Simulation summary

1. amorphous InGaZnO4 quenched at 3 K/ps, 11 non-hydroxyl O atoms (those within 4 Å of the defect) at interstitial H (charge -1; as a hydroxyl; nearest metals Zn at 2.3 Å, Zn at 2.6 Å, Zn at 2.6 Å, In at 2.7 Å and Zn at 2.9 Å): r2SCAN (remark: not checked against measurements; a learned potential made the glass; metals trap two of the electrons, and in HSE06 such forms are almost never as stable as charge +1; includes a lasting rearrangement of the glass; without the cell's charged background, about 0.2 eV higher per unit of positive charge) site-averaged initial-state O 1s CLBE shift relative to the same sites without the defect 0.19 eV